We ran rev-vdW-DF2 on CH3CHO_ads on iridium (111) and found that its shortest bond from adsorbate C to surface Ir is 2.11 Å, its shortest bond from adsorbate O to surface Ir is 2.16 Å, its C-H bond length within the adsorbate is 1.10 Å, its C-C bond length within the adsorbate is 1.51 Å and its C-O bond length within the adsorbate is 1.43 Å.